## DyMn2Ge2 in I4/mmm, (100) surface, 3.9 Å film
PBEsol+DMFT results
largest screened d-shell local moment in the paramagnetic phase: 3.095 μ_B
largest instantaneous d-shell magnetic moment: 3.342 μ_B

## YbMgSn in P-62m, #189, (10-10) face, 19.5-Å-thick slab
r²SCAN results
surface energy per unit area: 1.0 J/m²

## Cs2AgCuBr6 in I4/mmm, Ba substituting for Cs, 25% Ba
DFT-LDA results
remark: doubtful
total magnetic moment per cell: 0.000 μ_B
largest single-site spin moment (m_max): 0.000 μ_B

## Y3Ni8Ga in Cm, neutral Y vacancy (next to 3 Ga, 12 Ni and 1 Y), 36-atom cell
HSE results
electronic DOS in a window of about ±0.4 eV centered on the Fermi energy: 0.502 states/eV per atom

## Y3Cu2Ga7 in C2/m, neutral Cu vacancy, 36-atom cell, from the pure elements
HSE results
remark: doubtful: it includes the strain energy of another functional's geometry
formation enthalpy: 0.6 eV

## AgAlGeSe4 in I-4, #82, Cl substituting for Se (ClSe), 1 out of 20
DD-RSH-CAM results
calculated maximum gap around the Fermi energy: 1.359 eV
calculated electronic gap between occupied and empty levels: 1.359 eV
total magnetic moment per cell: 1 μ_B
largest single-site spin moment (m_max): 0.246 μ_B
expt.: undoped AgAlGeSe4 (phase not stated): band gap = 2.02 eV

## Y4SnC2Bi in P-6m2, #187, (11-20) face, 5.4-Å-thick slab
HISS results
remark: doubtful: it includes the strain energy of another functional's geometry
surface energy per unit area: 1.3 J/m²

## Ti2NbGe in P21/m, #11
HSE results
electronic DOS in a window of about ±0.4 eV centered on the Fermi energy: 0.523 states/eV per atom
ΔH_mix relative to Ti3Ge (Cmcm) and Nb3Ge (Cmcm): 14.14 meV/atom

## AgP3O8 in C2/m, (110) surface, 4.1 Å film
r²SCAN results
surface energy per unit area: 0.4 J/m²

## BiSbSTe2 in Cm, sheet, 1 layer
HSE06@PBE results
calculated smallest direct gap: 1.459 eV

## Pt7Sn3 in C2/m, (100) surface, 7.6 Å film
r2SCAN+SOC results
calculated band-gap energy: 0.0 eV

## MgSc5Se6 in C2/m, #12, (010) face, 5.7-Å-thick slab
GAM results
vacuum work function: 3.0 eV

## Fe2CoPd in P4/mmm, Rh substituting for Co (14-fold site), 16.7% Rh
DFT-LDA results
electronic DOS in a window of about ±0.4 eV centered on the Fermi energy: 1.031 states/eV per atom
spin polarization ratio near the Fermi energy: -51.70 %
total magnetic moment per cell: 44.37 μ_B
largest single-site spin moment (m_max): 2.849 μ_B

## Sr2AuAg3Al4 in C222, Sn substituting for Al (site 2 of 3), 1 in 12
optB88-vdW results
electronic DOS in a window of about ±0.4 eV centered on the Fermi energy: 0.451 states/eV per atom

## Au2Cu2Sn in I4mm, #107, Cd substituting for Au (CdAu) (10-fold site), 1 out of 10
r²SCAN results
electronic DOS in a window of about ±0.4 eV centered on the Fermi energy: 0.284 states/eV per atom

## Au2CuSn3 in C2/m, (100) surface, 6.5 Å film
PET-OMAD-S (machine-learned potential) results
surface energy per unit area: 0.9 J/m²

## MgYAu2 in P63/mmc, #194, Pb substituting for Mg (PbMg), 1 out of 8
HSEsol results
electronic DOS in a window of about ±0.4 eV centered on the Fermi energy: 0.425 states/eV per atom

## K2PdS2 in Cmc21, (010) surface, 11.5 Å film
TASK results
CBM depth below vacuum: 2.0 eV

## CuInGa3 in P21/m, (010) surface, 7.8 Å film
r²SCAN results
surface energy per unit area: 0.7 J/m²

## ThSb in Pm-3m, #221, (110) face, 13.5-Å-thick slab
r2SCAN+SOC results
remark: doubtful: it includes the strain energy of another functional's geometry
surface energy per unit area: 0.8 J/m²

## Ca3Pd in Pnma, #62, (100) face, 7.7-Å-thick slab
GGA-PBEsol results
vacuum work function: 2.6 eV

## KFeAs in P4/nmm, Co substituting for Fe, 1 in 8
GGA-PBEsol results
remark: doubtful
total magnetic moment per cell: 0.034 μ_B
largest single-site spin moment (m_max): 0.148 μ_B

## BiSO in I4/mmm, neutral Bi vacancy, 30-atom cell, from the pure elements
rMS-RPBEl results
remark: doubtful: it includes the strain energy of another functional's geometry
formation enthalpy: 3.1 eV

## Ca2Rh6B in Fm-3m, #225, (111) face, 4.7-Å-thick slab
r2SCAN+rVV10 results
electronic DOS in a window of about ±0.2 eV centered on the Fermi energy: 1.102 states/eV per atom